Computed values

bulk AlP (F-43m) in which 1.56% of the aluminum sites are occupied by germanium (impurity density 3.8×10²⁰ cm⁻³) (periodic array of neutral dopants, at the undoped r2SCAN lattice, no spin-orbit coupling) was studied in TASK on r2SCAN geometries (remark: not checked against measurements; dopant states pin the Fermi level, so the carrier count is an estimate), where its mean energy of the majority-spin Ge s level in the conduction band (above the valence band edge) equals 2.51 eV, its bottom of the majority-spin Ge s level in the conduction band (above the valence band edge) equals 2.31 eV, its top of the majority-spin Ge s level in the conduction band (above the valence band edge) equals 2.58 eV, its filling of the majority-spin Ge s level in the conduction band equals 72 % and its share on Ge of the majority-spin Ge s level in the conduction band equals 30 %.